| formula | space group | functional | computed lowest direct bandgap [eV] |
|---|---|---|---|
| Ti2ZrHf2S10 | C2/m | SOGGA | 0.480 |